DFT results

Within HSE06 (partly with r2SCAN force constants) + T-matrix, a P interstitial (Pᵢ) in zinc-blende Ge₀.₅Si₀.₅ in F4̄3m (modeled as ordered, charge state q = +1) (remark: not checked against measurements; from a small supercell, whose images affect the defect strongly; the real, disordered material conducts heat much less well; rough, as an atom is too loosely held to be harmonic) is found to have a ν_res for phonon scattering of 0.68 THz.